Computed values

* elementary step Si2Cl6* → 2 SiCl3* on a CoSi(100) slab exposing both Co and Si and precovered with 2.6 CH2CHCH2/nm², simulation cell of 1.17 nm² in the surface plane: RPBE//rev-vdW-DF2 energy of the transition state relative to the gas-phase reactant 2.57 eV, energy of the transition state less that on the clean surface, both relative to the gas 1.96 eV